GaN(0001), with three F for every four top Ga atoms, after adsorbing 7.6 HF per nm², removal of one surface atom as GaF3(g), 1.05 nm² cell by RPBE//r2SCAN+rVV10 (remark: not checked against measurements; a rebuilt layer, which a real surface needn't reach; an upper bound; the polar slab has an unscreened field) → lowest removal energy found among the sites, with any ligands supplied by the surface 0.86 eV
4H-silicon carbide (No. 186), Sc substitutional on C (Sc$_\text{C}$), 4H host, Sc at a hexagonal C site (off-site relaxed, interstitial + vacancy-like), charge +3, 2 unpaired electrons, without free-carrier scattering, 1e20 defects per cm³, averaged over all directions by HSE06 (partly with r2SCAN force constants) + T-matrix and Boltzmann transport (remark: the same calculation in r2SCAN missed its lab check on dopants that give free carriers; leaves out scattering by the defect's spin or reorientation; from a small supercell, whose images affect the defect strongly) → κ$_{lat}$ at 300 K with the defects modeled as pure mass disorder 297 W/(m K)